| compound | space group | system | functional | remark | ω_max(Γ) [1/cm] |
|---|---|---|---|---|---|
| orthorhombic Zr2V2CN3 | Cmmm | - | HSE06 | without LO-TO splitting | 751 |
| rhombohedral NiZrO3 (nickel zirconium oxide) | R-3 | (10-10) in-plane biaxial strain of +1% | r2SCAN | without LO-TO splitting | 655 |
| tetragonal Si7C | I-42m | under 10 GPa pressure | PBEsol | without LO-TO splitting | 777 |
| tetragonal Hg2SiS4 | I-42m | - | HSE06 | without LO-TO splitting | 528 |